Crystal & Case & Theory & Remark & net growth per cycle (GPC) of Al at 200 °C [atoms/nm²] & net growth per cycle (GPC) of Ni at 200 °C [atoms/nm²] \\
\hline
Ni$_2$Al$_3$ film grown by thermal ALD from successive Ni(CH$_2$CHCH$_2$)$_2$, Al(CH$_3$)$_2$Cl and H$_2$ exposures, in that order, on Al-terminated Ni$_2$Al$_3$(10-11) & doses: 10 Pa for 2 s then 100 Pa for 10 s then 100 Pa for 10 s, with 5 s purges & a mean-field microkinetic model on rev-vdW-DF2 (worse than guessing on published processes) & this model missed its lab check; growth from the precursor alone may be false; the precursor already loosens a ligand as it lands; the model has no sink for the precursor's carbon, so any that stays limits growth; self-limited growth, off the film's composition, with solid C favoured; not yet steady & 0.19 & 0.19 \\